First-principles data

compound	space group	system	method	remark	result	measured
AlCu$_{4}$WTi$_{2}$	P2$_{1}$/m, No. 11	(100) surface plane, 11.6 Å film	OFR2	doubtful: it includes the strain energy of another functional's geometry	surface energy σ 2.3 J/m²	-
stannite Cu2ZnGeSe4	I-42m	Pt substituting for Cu, 1 in 8	BEEF-vdW	doubtful: it includes the strain energy of another functional's geometry	substitutional energy 1.2 eV	-
ZnLa$_{2}$Ca	P4mm, No. 99	-	PET-MAD-S 1.6 (machine-learned potential)	-	lowest ω$_{opt}$(Γ) (< 0 if imaginary) 57.43 cm^-1	-
Ni$_{5}$Mn	P$\bar{6}$2m, No. 189	-	MEAM (force field)	-	cell volume per atom 11 Å³/atom	-
InAsS3	Pnma	Si substituting for As, 1 in 8	DFT (LDA)	doubtful: it includes the strain energy of another functional's geometry	substitutional energy -0.1 eV	-
Zr$_{3}$HfN$_{4}$	P$\bar{6}$m2, No. 187	neutral antisite Hf on the Zr sublattice (site 2 of 2), 32-atom cell	DFT-PBEsol	-	mean density of states in a window of roughly ±0.4 eV centred on E$_{F}$ 0.258 states/eV per atom	-
Au$_{3}$AgRb$_{2}$Cs$_{2}$S$_{2}$Se$_{2}$	P1, No. 1	-	AM05	doubtful: it includes the strain energy of another functional's geometry	ΔH$_{f}$ -0.7 eV per atom	-
In$_{4}$AsPSb$_{2}$	I$\bar{4}$, No. 82	-	PET-OMAD-S (machine-learned potential)	-	longitudinal wave velocity of the polycrystalline aggregate 3.756 km/s; transverse sound velocity v$_{t}$ of the polycrystalline aggregate 2.018 km/s; θ$_{D}$ from elastic constants 215.0 K	-
Zr$_{3}$C$_{2}$Sn	P6$_{3}$/mmc, No. 194	Sc-on-Zr substitution (3-fold site), 1 in 18	DFT-HSE06	doubtful	substitutional energy 0.1 eV	-
wurtzite-stannite CdCu$_{2}$SiSe$_{4}$	-	Ta-on-Cd substitution, 1 in 4	DFT-PBEsol	-	substitutional energy 2.8 eV	-
post-perovskite magnesium metagermanate	-	Sn-on-Mg substitution, 1 in 6	SCAN+rVV10	doubtful: it includes the strain energy of another functional's geometry	substitutional energy 5.9 eV	-
CaMgSb2	Pmmn	-	DFT-PBEsol	-	cell volume per atom 27 Å³/atom	-
Pt$_{5}$W	R32, No. 155	(10$\bar{1}$0) surface plane, 6.9 Å film	DFT-r2SCAN	-	surface energy σ 2.2 J/m²	-
In$_{6}$Co$_{4}$Ca	I$\bar{4}$2m, No. 121	(001) surface plane, 14.3 Å film	HISS	-	electron work function 4.6 eV	-
In$_{6}$TeSeF$_{14}$	Cm, No. 8	-	r2SCAN+D3(BJ)	doubtful: it includes the strain energy of another functional's geometry	alloy formation enthalpy from the P3m1 parent compounds In$_{3}$SeF$_{7}$ and In$_{3}$TeF$_{7}$ 0.744 meV per atom	-
baddeleyite titania	-	Te-on-Ti substitution, 1 in 16	DFT-HSE06	-	calculated maximum bandgap in the neighbourhood of the Fermi energy 2.672 eV; calculated energy gap between occupied and unoccupied states 2.672 eV	undoped TiO2 (phase not stated): band gap = 3.2 eV (bulk)